{"formula": "HfO₂:Dy (12.5 cat%) in the monoclinic P21/c phase with compensating V_O on 3.12% of sites", "case": "zero external stress, random alloy modelled by one Hf₂₈Dy₄O₆₂ SQS", "xc": "PBEsol", "remark": "not checked against measurements", "mean optical permittivity": 4.83}
{"formula": "t-ZrO₂:La (P42/nmc) with 12.5% La on the cation sublattice and 3.12% charge-compensating V_O on the O sublattice", "case": "εxx = εyy = -2% referred to the polar phase's (111) plane, this phase's own lowest-energy orientation, one SQS realization, Zr₂₈La₄O₆₂", "xc": "PBEsol", "remark": "not checked against measurements; the tetragonal cell is distorted, and is tetragonal only on average", "mean optical permittivity": 5.44}